First-principles data

| Compound | Case | Theory | Remark | Energy of the transition state relative to the neutral dangling bond alone, H2 in the gas and a hole at the valence edge of GaN [eV] |
|---|---|---|---|---|
| an N dangling bond (backed by three Ga) near the interface of Si3N4 on the polar faces of GaN | 0.8 Å into the GaN from interface 2, the N face, (000-1), of GaN against Si3N4, total charge +1, reaction: N-H + H on an anion → bare N + H2 | HSE06 | one path at one site in one model; more than one step, with one saddle converged; a lower spin state wasn't relaxed; not checked against measurements | -0.08 |